HSE06 ΔSCF on r2SCAN+rVV10 geometries predicts that a C atom (bonded to 2 H, N and C) of intact adsorbed HNEtMe on HfO2(-111) (monoclinic, hydroxylated, 2.3 terminal OH nm⁻² + 2.3 bridging OH nm⁻²) (surface coverage 0.76 nm⁻²) (remark: its lab check passed, but had no case like this) has a core-level C 1s binding energy (from the vacuum level of the adsorbate-free surface, calibrated to one measured line) of 290.93 eV.

PBEsol ΔSCF on r2SCAN+rVV10 geometries gives a C atom (in C3H8O3V; bonded to 3 H and C; one of 2 alike) of the adsorbed product of the step O-VO(OiPr)2* + H2O → O-VO(OH)(OiPr)* + iPrOH (earlier: VO(OiPr)3 binds at O-H and loses OiPr as iPrOH) on α-cristobalite SiO2(101) surface with 4.9 single silanol groups per nm² (surface coverage 0.61 nm⁻²) (remark: its lab check passed, but had no case like this; the product may have lower forms) a core-level C 1s binding energy (from the vacuum level of the adsorbate-free surface, calibrated to one measured line) of 290.08 eV.